First-principles data

uncovered (111) face of CoSi2 with a terminal silicon–cobalt–silicon trilayer, surface Co atom (bonded to 7 Si, and to Mg of the adsorbate; 0.6 Å below the adsorbate-free surface's top heavy atom) beside intact adsorbed MgCp2, coverage 0.91 per nm²; r2SCAN ΔSCF on r2SCAN+rVV10 geometries (remark: its lab check passed, but had no case like this; partly dissociated, with a bond stretched by over 18%; its calibration, in a metal, may not carry over); core-level Co 2p3/2 binding energy (from the Fermi level, calibrated to one measured line): 778.53 eV
pristine cobalt (0001) substrate, surface Co atom (bonded to 9 Co, and to C and O of the adsorbate; 0.1 Å above the adsorbate-free surface's top heavy atom) beside intact adsorbed MeCHO, coverage 1.19 per nm²; r2SCAN ΔSCF on r2SCAN+rVV10 geometries (remark: its calibration, in a metal, may not carry over; about the mean of a spin-split line); core-level Co 2p3/2 binding energy (from the Fermi level, calibrated to one measured line): 778.42 eV